{"formula": "amorphous Ga-Zn-O with Ga:Zn = 1:5", "case": "Zn atom (neighbours O at 1.90 and 1.92 Å; H at 1.65 Å; nearest metal Ga at 2.57 Å; 1.56 Å from the defect) at an O vacancy holding one H (charge 0; as H on metal; the missing O was bonded to 1 Ga and 2 Zn; nearest metals Zn at 1.6 Å, Ga at 1.9 Å, Zn at 1.9 Å, Zn at 3.1 Å and Zn at 3.5 Å)", "xc": "r²SCAN", "remark": "a learned potential made the glass; it may ionize in a larger cell; this form is never the stable one in HSE06", "s-orbital spin population in the atom's PAW sphere [electrons]": 0.003, "l = 1 projected spin population in the atom's PAW augmentation sphere [electrons]": 0.042, "on-site d spin population (PAW sphere) [electrons]": 0.028}
{"formula": "chlorine substituting for oxygen in amorphous InGaZnO4", "case": "at an O position whose bonds measured 1.83 and 1.85 Å to Ga and 1.96 Å to Zn before the defect was introduced", "xc": "HISS", "remark": "a learned potential made the glass; not checked against measurements; one site in one model", "Fermi level, counted upwards from the conduction band minimum, at which the ion takes two electrons and parts into a neutral O vacancy and a distant ion (charge +1) [eV]": 0.25}
{"formula": "luzonite Ga0.75Al0.25As", "case": "Sn(Al) defect, ordered alloy, at the chemical-potential limit that minimizes the defect formation energy, μ_Sn = 0 eV and μ_Al = -1.1 eV referenced to the elements", "xc": "r2SCAN with HSE06 band edges", "remark": "not checked against measurements", "ΔEf(q = +1) with the Fermi energy at the VBM [eV]": -0.56, "ΔEf(q = -1) with the Fermi energy at the VBM [eV]": 3.34, "energy of defect formation with the Fermi level at the gap centre [eV]": 0.27}
{"formula": "gaseous Sn(NEtMe)3", "case": "name: tris(ethylmethylamido)tin", "xc": "binary-encounter-Bethe (BEB) theory on G0W0 levels//ωB97X-D3(BJ)", "remark": "not checked against measurements", "total electron-impact ionization cross section at 8 eV [Å²]": 0.246, "total electron-impact ionization cross section at 10 eV [Å²]": 1.50, "total electron-impact ionization cross section at 12 eV [Å²]": 3.07, "total electron-impact ionization cross section at 15 eV [Å²]": 7.16, "total electron-impact ionization cross section at 20 eV [Å²]": 16.1, "total electron-impact ionization cross section at 30 eV [Å²]": 28.7}
{"formula": "noncrystalline SiO2 with a mixed termination of Me3SiO (2.1 per nm²) and OH (2.1 per nm²)", "case": "etch step (*O)3Si(OSi(CH3)3) + HF(g) + H2O(g) → (*O)3SiF + H2O(g) + Si(CH3)3(OH)(g) (HF replacing OSi(CH3)3, with H2O as the proton's relay), initial d(Si-O) = 1.59, 1.61, 1.65, 1.65 Å at the reacting Si, 1.59 Å bond broken, cell area 1.45 nm²", "xc": "r2SCAN+rVV10", "remark": "one patch of a glass that a learned potential made; one site of one small amorphous model; the product has a lower form", "E_HOMO − E_vac of the slab (after the step, any gaseous product desorbed) [eV]": -7.18, "lowest unoccupied energy level of the slab relative to vacuum after the reaction step and removal of any gaseous product [eV]": -1.56, "change in perpendicular dipole moment per cell from the starting surface to the end of the step (positive towards the vacuum, any evolved gas removed) [e Å]": -0.13}
{"formula": "the reaction AlHCl2* → AlCl2* + H* on Al/Ru-terminated RuAl(110)", "xc": "harmonic transition-state theory on RPBE//rev-vdW-DF2", "log10(kf/s⁻¹) at 200 °C": 12.5, "log10(kf/s⁻¹) at 300 °C": 12.7, "log10(kf/s⁻¹) at 400 °C": 12.8, "log10 of the reactive sticking coefficient at 300 °C": 0.0}
{"formula": "fifth transition state in the aqueous cleavage of the Si-Ge bond of SiF3-Ge(SiH3)3 (a cluster model of SiGe) by OH⁻", "case": "3 further explicit waters, etchant at 1 mol/L, associative path; at this point: H transfer", "xc": "B3LYP-D4/C-PCM", "Si–Ge(leaving group) distance [angstrom]": 4.816, "imaginary-mode frequency νi (magnitude) [cm^-1]": 1200}
{"formula": "zinc-blende Si0.5Ge0.5", "case": "(H(i)–V(Si)) defect complex, alloy with ordered site occupancy, spin-only moment 2 μ_B at charge state -1, 1 μ_B at charge state -2", "xc": "DD-r2SCAN", "remark": "the spin is unsure; such values missed their lab check", "relaxation energy in charge state -1, from the equilibrium geometry of charge state -2 [eV]": 0.16, "Huang–Rhys S of the final charge state -1 after a vertical transition at the geometry of charge state -2": 11, "effective vibrational quantum ħΩ at charge -1 along the generalized coordinate Q between charge states -1 and -2 [meV]": 14, "relaxation energy in charge state -2, from the equilibrium geometry of charge state -1 [eV]": 0.15, "Huang–Rhys S of the final charge state -2 after a vertical transition at the geometry of charge state -1": 10, "effective vibrational quantum ħΩ at charge -2 along the generalized coordinate Q between charge states -1 and -2 [meV]": 14}
{"formula": "MgO (magnesium oxide)", "sg": "Fm-3m", "case": "Pd(Mg) defect, charge +1, spin 1/2, about D4h symmetry, nucleus: Mg with 6 O at 2.07 to 2.20 Å, 4.24 Å from the atom with the most spin, mean of 4 alike", "xc": "HSE", "²⁵Mg NQCC [MHz]": 4.58, "quadrupole asymmetry parameter": 0.05, "atomic spin population (Voronoi partitioning) [electrons]": 0.002}
{"formula": "dissociation of adsorbed CH3CH(CH3)OH into adsorbed CH3CH(CH2)OH and H on CH3-precovered Ru(0001) (5.9 CH3 per nm²)", "case": "in-plane cell area 1.02 nm²", "xc": "harmonic transition-state theory on RPBE//rev-vdW-DF2", "remark": "any barrier to entering the layer is left out; may be too fast, as any rise to the separated fragments isn't counted", "common logarithm of the reaction probability per surface collision from the gas phase at 300 °C, layer blocking not included": -17.7}
{"formula": "hydroxylated monoclinic HfO2(-111), with 2.3 terminal OH, 2.3 bridging OH and 2.3 H2O per nm²", "case": "C atom (bonded to H, O and 2 C) of intact adsorbed iPrOH, coverage 0.76 per nm²", "xc": "HSE06 ΔSCF on r2SCAN+rVV10 geometries", "remark": "its lab check passed, but had no case like this", "C 1s core ionization energy (relative to the vacuum level of the surface with no adsorbate, calibrated using one experimental peak) [eV]": 291.97}
{"formula": "bond cleavage in N2O* to yield NO* and N* on Rh(111) with an acetylacetonate adlayer of 1.9 ligands nm⁻²", "case": "1.57 nm² cell, acac: acetylacetonate", "xc": "harmonic transition-state theory on RPBE//rev-vdW-DF2", "remark": "the reactant is unbound in this method, so this means little", "log10(kf/s⁻¹) at 200 °C": 9.3, "log10(kf/s⁻¹) at 300 °C": 9.9, "log10(kf/s⁻¹) at 400 °C": 10.3}
{"formula": "bixbyite In2O3", "sg": "Ia-3", "case": "(N(O)–Mg(In)) defect complex, charge-state-specific ground-state geometry", "xc": "r²SCAN", "remark": "the pair may not be bound; not checked against measurements", "relaxation volume ΔV_rel of the -1 charge state, Fermi energy at the valence band edge [Å^3]": -1.3, "relaxation volume of the defect with charge -1, electron chemical potential at the CBM [Å^3]": -6.7}
{"formula": "Co-Al compound CoAl", "sg": "Pm-3m", "case": "cleavage on the (110) plane, both surfaces Co–Al terminated, initial interplanar distance 1.99 Å at the cleavage plane", "xc": "r²SCAN", "dangling-bond density of the as-cut surface [per nm²]": 71.1, "P-wave modulus perpendicular to the plane [GPa]": 402}
{"formula": "hydroxyl-covered (0001) face of alpha-Al2O3 bearing 15.3 bridged OH groups per square nanometre", "case": "C atom (in a molecule with no bond to the surface; bonded to 3 H and C) of intact adsorbed BuOH, 0.73 nm⁻² coverage", "xc": "r2SCAN+rVV10", "distance from C to its nearest bonded H neighbour [angstrom]": 1.09, "length of the longest carbon–hydrogen bond [angstrom]": 1.10, "d(C–C) [angstrom]": 1.52, "height relative to the topmost heavy atom of the surface before adsorption [angstrom]": 3.3}
{"formula": "4H-SiC", "sg": "P63mc", "case": "(Mg(Si)–Al(Si)) defect complex, 4H polytype, charge -1, spin 1, on the hexagonal site of Si and the quasi-cubic site of Si, about Cs symmetry, nucleus: C with 3 Si at 1.86 to 1.87 Å and 1 Mg at 2.15 Å, 3.55 Å from the atom with the most spin", "xc": "HSE", "A_iso(¹³C) [MHz]": 22.3, "¹³C anisotropic hyperfine parameter b (A∥ = a + 2b) [MHz]": 24.2, "atomic spin population (Voronoi partitioning) [electrons]": 0.512, "s-orbital spin population in the atom's PAW sphere [electrons]": 0.016, "local p-channel spin population (PAW-sphere projection) [electrons]": 0.276}
{"formula": "amorphous In-Ga-Zn-O (In:Ga:Zn = 2:1:2)", "case": "Ga atom (bonded to 4 O; to 5 O without the defect; 3.55 Å from the defect) at an O vacancy (charge +2; the missing O was bonded to 2 In and 1 Zn; nearest metals In at 1.7 Å, In at 2.4 Å, Zn at 2.8 Å, Ga at 3.1 Å and Zn at 3.5 Å)", "xc": "HSE06 on r2SCAN geometries", "remark": "such values missed their lab check; a learned potential made the glass", "gallium-71 quadrupolar coupling C_Q [MHz]": -17.3}
{"formula": "hexagonal La2O3", "sg": "P-3m1", "case": "Y on La's site next to Zr on La's site, charge 0, spin 1/2, about Cs symmetry, nucleus: La with 7 O at 2.39 to 2.79 Å, 3.5 Å from the atom with the most spin, mean of 2 alike", "xc": "HSE", "remark": "this charge is never the stable one; the isotropic part lacks core polarization", "¹³⁹La isotropic hyperfine coupling constant [MHz]": -3.77, "b(¹³⁹La) (A∥ = a_iso + 2b) [MHz]": 3.71}
{"formula": "Zn_6 cluster on a 1T-SnS2 monolayer", "case": "no reaction with the surface", "xc": "r2SCAN+rVV10", "remark": "this method missed its lab check; the flat form isn't level", "heaped or upright minus flat-lying energy difference [eV]": 0.02}
{"formula": "8-formula-unit BaTiO3 perovskite supercell with 4 Y substituted for Ba and 4 Al for Ti", "case": "single stress-free SQS cell, P1", "xc": "r2SCAN+rVV10", "remark": "not checked against measurements", "effective coordination number of Y": 7.9, "maximum yttrium offset with respect to its site in the ideal structure [angstrom]": 0.47, "⟨Ti–X⟩ bond length [angstrom]": 1.943, "minimum first-shell bond length R_min of Ti [angstrom]": 1.839, "effective coordination number of Ti": 5.7, "maximum titanium offset with respect to its site in the ideal structure [angstrom]": 0.17}
{"formula": "HfZrO4", "sg": "Pc", "case": "Mn on Hf's site, polar orthorhombic phase, Hf and Zr in alternate (001) planes, charge -2, spin 5/2, about C1 symmetry, nucleus: Mn with 6 O at 2.09 to 2.34 Å, part of the defect and with the most spin", "xc": "HSE", "remark": "transition-metal guests' couplings missed their lab check; the orbital term is left out, and may be large", "smallest-magnitude principal value of the ⁵⁵Mn hyperfine tensor [MHz]": -161, "⁵⁵Mn A-tensor principal component (middle by magnitude) [MHz]": -163, "largest-magnitude principal value of the ⁵⁵Mn hyperfine tensor [MHz]": -164, "contact hyperfine coupling of manganese-55 arising from core spin polarization [MHz]": -240}
{"formula": "amorphous In-Zn oxide (In:Zn = 1:2)", "case": "Zn atom (bonded to 4 O at 1.90 to 2.04 Å), defect-free, quenched sample 4", "xc": "r²SCAN", "remark": "such values missed their lab check; a learned potential made the glass; the sign means little, as η is near 1", "⁶⁷Zn C_Q [MHz]": -12.4, "η (EFG)": 0.98}
{"formula": "electrode reaction [WOF4(OH)]⁻ + H⁺ + e⁻ ⇄ [WOF4(H2O)]⁻ (aqueous)", "xc": "r2SCAN-D4/SMD//B3LYP-D4 with 12 explicit outer waters", "remark": "the method's mean absolute error on like measurements is 0.30 V", "standard reduction potential on the SHE scale [V]": -0.43}
{"formula": "amorphous In-Ga-O with In:Ga = 1:1", "case": "O atom (neighbours Ga at 1.89 Å (which has 5 O), Ga at 1.89 Å (5 O), In at 2.17 Å (6 O)), pristine, quenched model 8, 1 eV broadening, energies calibrated against the measured ZnO peak", "xc": "r2SCAN with half a core hole", "remark": "such values missed their lab check; a learned potential made the glass", "O K-edge XANES onset energy at σ = 0.25 Mb [eV]": 531.76, "center of gravity of the O K-edge absorption from 528 to 548 eV [eV]": 539.22, "E_peak (O K-edge XAS, peak 1 of 3) [eV]": 533.5, "O K-edge absorption peak energy (2nd of 3 peaks) [eV]": 536.7, "O K-edge XAS peak energy E_peak (3rd of 3) [eV]": 541.2}